Task: estimate the PBEsol on HSE06 geometries result for a vacancy of N next to interstitial H in Si2N2O (Cmc21) (charge -1, spin 1/2, about C1 symmetry) (remark: this charge is never the stable one).
Answer: net spin on all the H atoms 0.12 electrons, net spin on all the N atoms 0.20 electrons, net spin on all the O atoms 0.06 electrons and net spin on all the Si atoms 0.61 electrons

Q: What does HSE06 on r²SCAN geometries give for an O atom (bonded to 4 In at 2.11 to 2.56 Å) in InGaZnO4 in a low-density amorphous state at 5.53 g/cm³ (melt-quench model no. 5, without defects) (remark: such values missed their lab check; a learned potential made the glass)?
A: The quadrupole coupling C_Q of ¹⁷O is 2.35 MHz.

Q: What does ωB97X-D3(BJ) give for gaseous SF3Br⁺ (doublet, cation of: bromotrifluorosulfur)?
A: The Hirshfeld spin population on the Br atom is 1.00.

Task: estimate the r²SCAN-D4//ωB97X-D3(BJ) result for the gas-phase ion-pair formation e⁻ + GaCl(OEt) → GaCl⁻ + OEt⁺ (rearranged) + e⁻ (remark: not checked against measurements).
Answer: thermochemical threshold energy at 0 K 7.62 eV

Task: estimate the transition-state theory on r²SCAN+rVV10 result for the reaction C5H7O2* + H* → Hacac at a full inhibitor layer of acetylacetone (enol) (bound by Hacac + NH2* → C5H7O2* + NH3; 3.4 per nm²) on amorphous Si3N4 with 4.3 NH2 and 4.3 NH per nm² (1.16 nm² cell) (remark: this method missed its lab check on layers' densities and losses; a higher saddle may lie on the way; from a constrained structure, not a true saddle; its edge-sharing tetrahedra may be unusually reactive; one patch of a glass that a learned potential made; the slab has a lower form; with estimated vibrations).
Answer: Arrhenius activation energy of the forward reaction (250 °C) 4.27 eV, log10 of the prefactor of the forward reaction in s⁻¹ (250 °C) 13.5 and log10 of the rate constant of the forward reaction in s⁻¹ (250 °C) -27.7

Task: estimate the LAK on r²SCAN geometries result for an O atom (neighbours Ga at 1.92 Å (which has 4 O), In at 2.23 Å (4 O), In at 2.23 Å (6 O); 3.18 Å from the defect) at an O vacancy holding one H (charge 0; as H on metal; the missing O was bonded to 1 In and 2 Ga; nearest metals In at 1.5 Å, Ga at 1.8 Å, Zn at 2.3 Å, Ga at 2.8 Å and Zn at 3.7 Å) in In-Ga-Zn oxide (amorphous, 1:2:1 metal atomic ratio) (remark: not checked against measurements; a learned potential made the glass; this form is never the stable one in HSE06).
Answer: isotropic ¹⁷O hyperfine coupling -40.1 MHz, principal ¹⁷O hyperfine value (smallest in size) -24.3 MHz, principal ¹⁷O hyperfine value (middle in size) -24.9 MHz and principal ¹⁷O hyperfine value (largest in size) -71.0 MHz

Task: estimate the DFT-HSE06 result for a C vacancy with 3 N in place of 3 Si beside it near the interface of SiO2 on the polar faces of 4H-SiC (d = 3.8 Å into 4H-SiC, interface 1: SiO2/Si-face 4H-SiC(0001)) (remark: one site in one model).
Answer: net spin moment (charge state +4) 1 μB and largest Hirshfeld spin of one atom, on C (charge state +4) 0.46 μB

Q: What does r²SCAN + SOC + Boltzmann transport with a constant mean free path give for Ru7Sc4Ge6 (Im-3m, cubic) (DFT-r2SCAN optimised crystal structure) (remark: not checked against measurements)?
A: The transverse orbital magnetoresistance Δρ/ρ (averaged over three axes, with field times mean free path at 100 T nm) is 3.0 %, the transverse orbital magnetoresistance Δρ/ρ (averaged over three axes, with field times mean free path at 1000 T nm) is 81 %, the longitudinal orbital magnetoresistance Δρ/ρ (averaged over three axes, with field times mean free path at 100 T nm) is 1.7 % and the longitudinal orbital magnetoresistance Δρ/ρ (averaged over three axes, with field times mean free path at 1000 T nm) is 21 %.